Calculated properties

r²SCAN run on monoclinic Zr2Hf2CN3 (C2/m), 2 + 2 superlattice finished: electronic density of states near the Fermi level (within about 0.4 eV) = 0.269 states/eV per atom
PBE+D3(BJ) run on MoSeTe, sheet, two layers, turned 180°, Te over Mo (remark: doubtful) finished: E_vac − E_VBM = 5.44 eV
r²SCAN run on Hg2Zn2Se2TeS (P3m1), 2 + 2 superlattice finished: density ρ = 6.650 g cm⁻³, ⟨d_NN⟩ = 2.509 Å, lattice constant a = 4.189 Å, c lattice constant = 27.92 Å, mean interatomic distance between tellurium and its 4 nearest neighbouring atoms = 2.740 Å, mean interatomic distance between sulfur and its 4 nearest neighbouring atoms = 2.516 Å
PET-OMAD-S (machine-learned potential) run on A15 Nb3Ga (Pm-3n) finished: enthalpy of formation = -0.20 eV atom⁻¹